CsPdSi (No. 12) / r2SCAN / magnetic moment per atom 0.05 Bohr magnetons per atom
antifluorite Li2O / r2SCAN (on a learned potential's structures, which DFT didn't relax again where its forces were small, with any size correction from that potential's own relaxations) / 3D Li vacancy migration barrier 0.28 eV